First-principles data

Compound	Symmetry	System	Method	Remark	Valence band maximum below the vacuum level [eV]
Zn$_{7}$Ga$_{24}$O$_{4}$N$_{26}$(010)	Imm2	-	r2SCAN	-	4.2
rubidium bismuth double molybdate(10-12)	P-3m1	-	r2SCAN	-	7.3
Mg2SnO4	Pbam	(010) surface	r2SCAN	-	6.9
CsTaF6	R-3	(11-20) surface	r2SCAN	-	9.9
B4O5N3H7	P21	(001) surface	r2SCAN+rVV10	-	6.5
CuTcO4	I-4	(100) surface	r2SCAN+U	-	6.8
BaCuScS$_{3}$(130)	Cmcm	-	r2SCAN	-	4.0
GaGeSe(0001)	P-3m1	-	r2SCAN+D4	-	5.0
MgSn$_{2}$Te$_{3}$(01-12)	P-3m1	-	r2SCAN+rVV10	-	4.2
BeGeN2	I-42d	(110) surface	r2SCAN	-	6.2
Cs$_{2}$SnBr$_{2}$F$_{2}$(010)	Pnma	-	r2SCAN+rVV10	-	5.7
MgTiNi$_{2}$Bi$_{2}$(110)	I-42d	spin-unpolarized	r2SCAN	-	4.1
LaScSi2O4N2	C2/c	(110) surface	r2SCAN	-	5.9
LiCu$_{2}$Si$_{3}$P$_{3}$S$_{3}$(10-10)	P31m	-	r2SCAN	-	5.2
NdCrGeO$_{5}$(201)	Pbam	-	r2SCAN	4f levels left out	4.8
YAlS$_{3}$(010)	Ama2	-	r2SCAN+rVV10	-	7.2
Pt$_{2}$SnO$_{6}$(201)	C2/m	-	r2SCAN	-	6.8
Ti$_{3}$SnO$_{8}$(010)	Immm	-	r2SCAN	-	8.0
Ga$_{4}$NbO$_{8}$(10-1)	C2/m	-	r2SCAN	-	4.1
copper indium phosphorus selenide(0001)	P-31c	-	r2SCAN+rVV10	-	5.2
SiAs$_{3}$(0001)	R-3m	-	r2SCAN	-	5.3
CsTl$_{3}$Sn$_{4}$TeS$_{5}$(100)	P2$_{1}$	-	r2SCAN+rVV10	-	4.7
NaPb$_{2}$LaSnSe$_{5}$(010)	Cm	-	r2SCAN	-	4.6
Li$_{2}$SiP$_{2}$(010)	Fdd2	-	r2SCAN	-	5.0